Calculated properties

When the gas-phase dissociative ionization e⁻ + ZnEt2(NH3) → ZnEt2 + NH3⁺ + 2 e⁻ is calculated with B2GP-PLYP-D3(BJ)//ωB97X-D3(BJ) (remark: not checked against measurements), the thermodynamic energy threshold E_thr at 0 K is 10.35 eV.

When the reaction Ru(C2H4)Cp(CO)2* → RuCp(CO)2* + C2H4* on Ru(10-15) is calculated with harmonic transition-state theory on optB88-vdW//rev-vdW-DF2 (remark: the same calculation in rev-vdW-DF2 missed its lab check on barriers; the saddle is mainly another motion than the bond's breaking), the 200 °C forward rate constant, log10(k/s⁻¹) is 12.5, the 300 °C forward rate constant, log10(k/s⁻¹) is 12.6, the 400 °C forward rate constant, log10(k/s⁻¹) is 12.7 and the common logarithm of the rate constant of the back reaction in s⁻¹ per site, at 300 °C and unit coverages is 3.0.

When a Ge dopant on a Zr site (Ge_Zr) in m-ZrO2 (total magnetization (μB): 1 for q = -1, 0 for q = -2) is calculated with HISS (remark: one charge is never the lowest (negative U); the host also self-traps holes; such values missed their lab check), the emission FWHM at 0 K for hole capture in charge state -2 is 0.62 eV.

We ran optB88-vdW//rev-vdW-DF2 on AlH3 on Al-terminated gamma-TiAl(110) (remark: the same calculation in rev-vdW-DF2 missed its lab check) and found that its adsorption energy (negative values indicate binding) is -1.92 eV and its E_form (ref. Al(s), H2(g)) is -0.71 eV.

When the elementary step SiHF* + * → SiF* + H* on C54-TiSi2(111) with Si termination is calculated with harmonic transition-state theory on optB88-vdW//rev-vdW-DF2 (remark: the same calculation in rev-vdW-DF2 missed its lab check on barriers; the surface itself rearranges), the 200 °C forward rate constant, log10(k/s⁻¹) is 6.1, the 300 °C forward rate constant, log10(k/s⁻¹) is 7.2, the 400 °C forward rate constant, log10(k/s⁻¹) is 8.0 and the common logarithm of the rate constant of the back reaction in s⁻¹ per site, at 300 °C and unit coverages is 9.5.

When Ti solute at the fcc Cu Σ7 (321)[-111] STGB (sitting substitutionally on Cu positions, solute excess counted as 4.18 solute atoms per nm²) is calculated with r2SCAN (remark: the solute changed the boundary's structure), the shortest Ti-Cu contact is 2.58 Å, the q_Bader(Ti solute) is 1.44 e and the solute-induced expansion normal to the boundary (relative to the clean boundary) is 0.04 Å.

We ran DD-r²SCAN on a Cu dopant on a Si site (Cu_Si) in 4H-SiC (P63mc, No. 186) (Si(h) site, total magnetization 1 μ_B (q = -2) and 0 μ_B (q = -3)) (remark: such values missed their lab check) and found that its emission FWHM at 0 K for hole capture in charge state -3 is 0.36 eV.

When an O atom (bonded to 1 Ga and 3 Zn at 1.95 to 2.07 Å) in amorphous mixed oxide of indium, gallium and zinc in the atomic proportions 1:1:2 (defect-free, melt-quenched sample 2) is calculated with r2SCAN (remark: such values missed their lab check; a learned potential made the glass; the sign means little, as η is near 1), the nuclear quadrupole coupling constant C_Q of ¹⁷O is 1.96 MHz and the asymmetry parameter η of the electric field gradient tensor is 0.96.

We ran HSE06 ΔSCF on r²SCAN+rVV10 geometries on a surface O atom (bonded to Hf, and to Si of the adsorbate; accepting an H bond from O; level with the adsorbate-free surface's top heavy atom) beside the adsorbed product of the step O-H* + SiMe3(NMe2) → O-SiMe3* + HNMe2 on amorphous HfO2 bearing 6.7 OH groups per square nanometer (adsorbed at an areal density of 0.84/nm²) (remark: its lab check passed, but had no case like this; one small patch, and a learned potential made the glass; the product may have lower forms) and found that its O 1s XPS peak position on a binding-energy scale zeroed at the adsorbate-free surface's vacuum level and calibrated with one measured line is 534.85 eV and its XPS chemical shift of O 1s from the substrate component is 0.50 eV.

When the aqueous cleavage of the B-O bond of B(OH)2-OSi(OH)3 (a cluster model of borosilicate glass) by HF with HCl (microsolvated by 3 additional H2O, c(preassociated etchant) = 1 mol/L, associative path) is calculated with B3LYP-D4/C-PCM (remark: this method missed its lab check), the rise in G at 25 °C evaluated between the same two points as the ωB97M-V barrier is 30.1 kJ/mol.

When a Ga atom (bonded to 4 O at 1.81 to 1.93 Å) in non-crystalline InGaZnO4 formed by cooling at 3 kelvin per picosecond (defect-free, melt-quenched sample 2) is calculated with r2SCAN (remark: such values missed their lab check; a learned potential made the glass), the nuclear quadrupole coupling constant C_Q of ⁷¹Ga is -16.5 MHz and the asymmetry parameter η of the electric field gradient tensor is 0.86.

When a Ga atom (bonded to 4 O; 3.08 Å from the defect) at interstitial H (charge +1; as a hydroxyl; nearest metals Ga at 2.4 Å, Ga at 2.6 Å, Zn at 2.6 Å, Zn at 2.6 Å and Zn at 2.6 Å) in amorphous Ga-Zn mixed oxide with a molar Ga-to-Zn ratio of 1:1 is calculated with r2SCAN (remark: not checked against measurements; a learned potential made the glass; includes a lasting rearrangement of the glass; without the cell's charged background, about 0.2 eV higher per unit of positive charge; with the core hole its sign may differ), the Ga 1s XPS binding energy shift (initial-state approximation) referenced to the mean of all Ga sites in the defect-free film is 0.03 eV and the defect-induced initial-state shift in the Ga 1s binding energy of the same atom is -0.16 eV.

We ran ωB97M-V without VV10//ωB97X-D3(BJ) on gaseous SiH3(hmds) (name: (bis(trimethylsilyl)amino)silane) and found that its permanent dipole moment is 0.96 D.

When Li on W's site at the coherent twin boundary on (112) in W (Im-3m) is calculated with RPBE on r²SCAN geometries (remark: not checked against measurements; the reference site may not be converged), the segregation energy at the site closest to the fault plane (negative = bound) is 0.225 eV and the E_seg at the most stable site near the fault, negative for binding is -0.200 eV.

When Si-terminated IrSi(011) slab (axes b < a < c) carrying adsorbed IrF6 is calculated with r²SCAN+rVV10//rev-vdW-DF2 (remark: the same calculation in rev-vdW-DF2 missed its lab check), the adsorption energy (negative values indicate binding) is -4.87 eV and the formation energy w.r.t. Ir(s) + HF(g) + H2(g) is 1.03 eV.

When one Rh atom adsorbed on 2% biaxially tensile-strained free-standing pristine monolayer 1H-MoS2 is calculated with r²SCAN+rVV10 (remark: this method missed its lab check), the Eb at the lowest-energy site, relative to the free atom (positive = bound) is 3.09 eV, the transition-state energy relative to the isolated atom, for passage through the sheet is -0.18 eV, the energy at the most stable site relative to bulk Rh is 2.69 eV and the formation energy of the pass-through transition state, referenced to bulk Rh is 5.61 eV.

We ran ωB97M(2)//PBE0-D3(BJ) on the gas-phase reaction Zn(N(CH3)2)(C2H5) → ZnH(N(CH3)2) + C2H4 (remark: the same calculation in ωB97M-V missed its lab check on main-group barriers) and found that its activation enthalpy at 298 K (one step) is 202.1 kJ/mol.

When polar o-HfO2 with 6.25% of the cations replaced by Si ((001)-oriented film at +1% epitaxial strain, biaxial, one Hf30Si2O64 special quasirandom structure, uniform switching through the t-phase) is calculated with r²SCAN+rVV10 (remark: not checked against measurements; the polar phase is strongly distorted; the tetragonal structure is distorted), the polarization reversal barrier is 26.4 meV per formula unit, the energy offset of the reversed-polarization state from the starting state, without dopant migration is 14.5 meV per formula unit and the spontaneous polarisation along c, taken as half the switched charge is 35.7 μC/cm².

We ran rev-vdW-DF2 on HNEt2 adsorbed on bare CoSi2(111), ending in a Si-Co-Si trilayer (molecular adsorbate, areal density 0.91 nm⁻²) (remark: not checked against measurements) and found that its E_ads (negative for stable adsorption) is -1.35 eV.

When one Ar atom in hydrogenated amorphous silicon carbonitride (SiCN:H) with 21% H (modelled as Si46N32C26H28) (at one cell's lowest site, centred 2.35 Å from the nearest atom of the undisturbed glass, closest contact Ar to H 2.39 Å, at rest) is calculated with r²SCAN+rVV10 (remark: the glass is a bond-switching model), the highest harmonic frequency from the guest-only partial Hessian is 100 1/cm, the 2nd highest harmonic vibrational wavenumber of the guest in the rigid glass is 50 1/cm and the 3rd highest guest harmonic frequency in the frozen-host approximation is 30 1/cm.

We ran B3LYP-D4/C-PCM on the second transition state in the aqueous oxidation of the Si-H bond of Si(NH2)3-H (a cluster model of hydrogen-rich nitride or polysilazane) by H2O2 (3 further explicit waters, etchant at 1 mol/L, multistep oxidation; at this point: H transfer) and found that its Si–H_LG distance (LG: leaving group) is 1.486 Å and its modulus of the imaginary frequency ωi is 921 1/cm.

We ran r²SCAN+rVV10 on the O adatom defect in free-standing monolayer WTe2 (2H phase) and found that its thermodynamically stable charge state with the Fermi level at mid-gap is 0.00 e.

When a Sn dopant on an Al site (Sn_Al) in indium aluminum nitride (InAl7N8) (Cm, No. 8) (ordered alloy, Wyckoff position 2a, neighbors: 4 N, mean distance 1.91 Å, element-referenced chemical potentials Sn: 0 eV, Al: -3.06 eV) is calculated with r²SCAN with HSE06 band edges (remark: not checked against measurements), the defect formation energy ΔHD,q (q = +1, EF = EV) is -1.71 eV, the defect formation energy ΔHD,q (q = -1, EF = EV) is 6.44 eV and the defect formation energy at mid-gap is 0.55 eV.

We ran HSE06 on V_O with added H near the a-Al2O3/a-InGaZn4O7 interface (1.9 Å from interface 1 on the amorphous Al2O3 side) (remark: one site in one model; a lower structure may be missing; the passivant doesn't stay bonded at the defect; not checked against measurements) and found that its energy of reaction for passivation, atoms referenced to H2 molecules, Fermi energy at midgap of a-InGaZn4O7 (negative = exothermic) is -1.40 eV.